{"formula": "interface-adjacent O vacancy for o-Hf0.5Zr0.5O2(100) on a-Al2O3", "case": "a-Al2O3 side, 5.1 Å from interface 1, site with 3 Al nearest neighbors", "xc": "DFT (r2SCAN)", "remark": "one site in one model; a nearby site is lower; a lower state of another sort isn't counted; a lower structure may be missing; the same calculation in HSE06 missed its lab check", "effective correlation energy U_eff at charge state +1 [eV]": -0.36}
{"formula": "interstitial H near the interface of amorphous HfO2 on amorphous Al2O3", "case": "1.1 Å into the amorphous Al2O3 from interface 1, bonded to 1 O at charge +1, bonded to 1 Al + 1 Hf at charge -1", "xc": "hybrid DFT (HSE06)", "remark": "one site in one model; its depth differs with its charge; this method missed its lab check", "effective correlation energy U_eff at charge state 0 [eV]": -3.31}
{"formula": "interstitial H near the interface of SiO2 on Si(110)", "case": "1.3 Å into the amorphous SiO2 from interface 1, bonded to 2 Si at charge +1, bonded to 1 Si at charge -1", "xc": "DFT (r2SCAN)", "remark": "one site in one model; its rebonding leaves an atom further out short of a bond; its depth differs with its charge; the same calculation in HSE06 missed its lab check", "effective correlation energy U_eff at charge state 0 [eV]": -0.28}
{"formula": "interstitial O atom near the interface of Al2SiO5 with GaN(0001)", "case": "1.3 Å into the GaN from interface 2, the N face, (000-1), of GaN against Al2SiO5, bonded to 4 Ga at charge +2, bonded to 3 Ga at charge -2", "xc": "TASK", "remark": "one site in one model; includes a wider rearrangement of the stack; the same calculation in HSE06 missed its lab check", "effective correlation energy U_eff at charge state 0 [eV]": 1.72, "effective correlation energy U_eff at charge state -1 [eV]": -0.43}